Calculated properties

When LaRh₆Si₄ [P-6m2, hexagonal] is calculated with DFT-r2SCAN, the lowest principal value of ρe-ph at room temperature from r2SCAN with any correction for spin-orbit interaction is 18.72 μΩ-cm. We ran DFT-r2SCAN on ZrB12 [Fm-3m] and found that its lowest principal value of ρe-ph at room temperature from r2SCAN with any correction for spin-orbit interaction is 19.95 μΩ-cm. We ran DFT-r2SCAN on LaRhGa₄ [Cmcm, orthorhombic] and found that its lowest principal value of ρe-ph at room temperature from r2SCAN with any correction for spin-orbit interaction is 16.80 μΩ-cm. We ran DFT-r2SCAN on Y2Cu2In [P4/mbm] and found that its lowest principal value of ρe-ph at room temperature from r2SCAN with any correction for spin-orbit interaction is 29.52 μΩ-cm. We ran DFT-r2SCAN on TiNb₄C₄ [C2/m, monoclinic] (spin-orbit: if heavy) and found that its lowest principal value of ρe-ph at room temperature from r2SCAN with any correction for spin-orbit interaction is 17.83 μΩ-cm, its ρ_max/ρ_min over directions (r2SCAN, SOC-corrected where applicable) is 1.79, its phonon-limited resistivity at 77 K from the Ziman formula (r2SCAN, including any spin-orbit correction) is 1.79 μΩ-cm, its phonon-limited TCR at room temperature (r2SCAN, including any SOC correction) is 0.450 % per K, its Drude relaxation time at room temperature (r2SCAN, with any spin-orbit correction) is 16.3 fs and its unscreened free-carrier plasma energy (r2SCAN meta-GGA, any SOC correction included) is 3.71 eV. We ran DFT-r2SCAN on SrMgAg₂ [P6₃/mmc, hexagonal] and found that its lowest principal value of ρe-ph at room temperature from r2SCAN with any correction for spin-orbit interaction is 8.89 μΩ-cm. We ran DFT-r2SCAN on LaRh₃Ge₂ [P6₃/mmc, hexagonal] and found that its lowest principal value of ρe-ph at room temperature from r2SCAN with any correction for spin-orbit interaction is 25.55 μΩ-cm. We ran DFT-r2SCAN on Ca₅YO₆ [C2/m, monoclinic] and found that its lowest principal value of ρe-ph at room temperature from r2SCAN with any correction for spin-orbit interaction is 21.51 μΩ-cm. We ran DFT-r2SCAN on Ti₅Si₃ [P6₃/mcm, hexagonal] and found that its lowest principal value of ρe-ph at room temperature from r2SCAN with any correction for spin-orbit interaction is 30.69 μΩ-cm. We ran DFT-r2SCAN on Sc₃Zr₂N₄ [R-3m, rhombohedral] and found that its lowest principal value of ρe-ph at room temperature from r2SCAN with any correction for spin-orbit interaction is 24.13 μΩ-cm. We ran DFT-r2SCAN on Sc₄Se₃S₂ [C2/m, monoclinic] and found that its lowest principal value of ρe-ph at room temperature from r2SCAN with any correction for spin-orbit interaction is 47.10 μΩ-cm. When Zn₃AlO₄ [I-42m, tetragonal] is calculated with DFT-r2SCAN, the lowest principal value of ρe-ph at room temperature from r2SCAN with any correction for spin-orbit interaction is 32.22 μΩ-cm. When Sc₅S₆ [C2/m, monoclinic] is calculated with DFT-r2SCAN, the lowest principal value of ρe-ph at room temperature from r2SCAN with any correction for spin-orbit interaction is 23.32 μΩ-cm. When Sc₃TiN₄ [Cmmm, orthorhombic] is calculated with DFT-r2SCAN, the lowest principal value of ρe-ph at room temperature from r2SCAN with any correction for spin-orbit interaction is 13.40 μΩ-cm. We ran DFT-r2SCAN on Sc3MgO [Pm-3m] and found that its lowest principal value of ρe-ph at room temperature from r2SCAN with any correction for spin-orbit interaction is 27.90 μΩ-cm. We ran DFT-r2SCAN on ZrTiC [C2/m, monoclinic] and found that its lowest principal value of ρe-ph at room temperature from r2SCAN with any correction for spin-orbit interaction is 28.29 μΩ-cm. We ran DFT-r2SCAN on Zr2Ni3 [Cmcm] (spin-orbit: if heavy) and found that its lowest principal value of ρe-ph at room temperature from r2SCAN with any correction for spin-orbit interaction is 42.36 μΩ-cm, its ρ_max/ρ_min over directions (r2SCAN, SOC-corrected where applicable) is 1.56, its phonon-limited resistivity at 77 K from the Ziman formula (r2SCAN, including any spin-orbit correction) is 8.85 μΩ-cm, its temperature coefficient of resistivity (TCR) due to electron-phonon scattering at room temperature is 0.354 % per K, its Drude relaxation time at room temperature (r2SCAN, with any spin-orbit correction) is 10.1 fs and its unscreened free-carrier plasma energy (r2SCAN meta-GGA, any SOC correction included) is 3.11 eV. We ran DFT-r2SCAN on Sc4O5 [I4/m] and found that its lowest principal value of ρe-ph at room temperature from r2SCAN with any correction for spin-orbit interaction is 21.37 μΩ-cm. We ran DFT-r2SCAN on GaZr3N2 [P63/mmc] and found that its lowest principal value of ρe-ph at room temperature from r2SCAN with any correction for spin-orbit interaction is 66.98 μΩ-cm. When V₃Al₂C [P4₁32, cubic] is calculated with DFT-r2SCAN, the lowest principal value of ρe-ph at room temperature from r2SCAN with any correction for spin-orbit interaction is 96.74 μΩ-cm. When Sc2N [R-3m] is calculated with DFT-r2SCAN, the lowest principal value of ρe-ph at room temperature from r2SCAN with any correction for spin-orbit interaction is 24.06 μΩ-cm. We ran DFT-r2SCAN on Nb3Mo [Fm-3m] and found that its lowest principal value of ρe-ph at room temperature from r2SCAN with any correction for spin-orbit interaction is 11.73 μΩ-cm. When YNiRh2Si2 [Imma] is calculated with DFT-r2SCAN, the lowest principal value of ρe-ph at room temperature from r2SCAN with any correction for spin-orbit interaction is 20.15 μΩ-cm. We ran DFT-r2SCAN on Sc3AlO [Pm-3m] (spin-orbit: if heavy) and found that its lowest principal value of ρe-ph at room temperature from r2SCAN with any correction for spin-orbit interaction is 31.47 μΩ-cm, its ρ_max/ρ_min over directions (r2SCAN, SOC-corrected where applicable) is 1.00, its phonon-limited resistivity at 77 K from the Ziman formula (r2SCAN, including any spin-orbit correction) is 3.09 μΩ-cm, its temperature coefficient of resistivity (TCR) due to electron-phonon scattering at room temperature is 0.400 % per K, its Drude relaxation time at room temperature (r2SCAN, with any spin-orbit correction) is 11.2 fs and its unscreened free-carrier plasma energy (r2SCAN meta-GGA, any SOC correction included) is 3.73 eV. We ran DFT-r2SCAN on antiperovskite La₃InO and found that its lowest principal value of ρe-ph at room temperature from r2SCAN with any correction for spin-orbit interaction is 26.64 μΩ-cm. When La₂Ni₂Si [Immm, orthorhombic] is calculated with DFT-r2SCAN, the lowest principal value of ρe-ph at room temperature from r2SCAN with any correction for spin-orbit interaction is 73.80 μΩ-cm. We ran DFT-r2SCAN on LaRh₂Si₂ [I4/mmm, tetragonal] and found that its lowest principal value of ρe-ph at room temperature from r2SCAN with any correction for spin-orbit interaction is 15.46 μΩ-cm. When Ca₂ScO₃ [Immm, orthorhombic] is calculated with DFT-r2SCAN, the lowest principal value of ρe-ph at room temperature from r2SCAN with any correction for spin-orbit interaction is 21.90 μΩ-cm. When DyAl₂Si₂ [P-3m1, trigonal] is calculated with DFT-r2SCAN, the lowest principal value of ρe-ph at room temperature from r2SCAN with any correction for spin-orbit interaction is 10.46 μΩ-cm. When VB₃ [C2/m, monoclinic] is calculated with DFT-r2SCAN, the lowest principal value of ρe-ph at room temperature from r2SCAN with any correction for spin-orbit interaction is 8.61 μΩ-cm. We ran DFT-r2SCAN on Zr₄N₅ [C2/m, monoclinic] and found that its lowest principal value of ρe-ph at room temperature from r2SCAN with any correction for spin-orbit interaction is 49.38 μΩ-cm. When Sc₃Ti₅N₈ [R-3m, rhombohedral] (spin-orbit: if heavy) is calculated with DFT-r2SCAN, the lowest principal value of ρe-ph at room temperature from r2SCAN with any correction for spin-orbit interaction is 22.91 μΩ-cm, the ρ_max/ρ_min over directions (r2SCAN, SOC-corrected where applicable) is 1.04, the phonon-limited resistivity at 77 K from the Ziman formula (r2SCAN, including any spin-orbit correction) is 1.81 μΩ-cm, the temperature coefficient of resistivity (TCR) due to electron-phonon scattering at room temperature is 0.452 % per K, the Drude relaxation time at room temperature (r2SCAN, with any spin-orbit correction) is 7.6 fs and the unscreened free-carrier plasma energy (r2SCAN meta-GGA, any SOC correction included) is 5.26 eV.